Simulation summary

Mg2ZnO3 in Cmc21 (at 600 K) was studied in r2SCAN, where its a-axis lattice thermal conductivity of a single 100 nm grain equals 7.1 W m⁻¹ K⁻¹, its intragranular κ_lat along the b axis (grain size 100 nm) equals 7.4 W m⁻¹ K⁻¹ and its lattice thermal conductivity along the c axis within a single 100 nm grain equals 12 W m⁻¹ K⁻¹.